DFT results

Crystal & Symmetry & Case & Functional & Remark & Highest optical phonon frequency at Γ [cm⁻¹] \\
\hline
Rh$_{2}$CdIn & P4/mmm & - & HSE & without LO-TO splitting & 194 \\
NaGeSb & P63mc & +2% biaxial strain in the (0001) plane & r²SCAN & without LO-TO splitting & 219 \\